Computed values

Task: estimate the DFT (LDA) result for V₄GaSnC₂ (space group P6̄m2).
Answer: atomic volume 12.0 Å³ per atom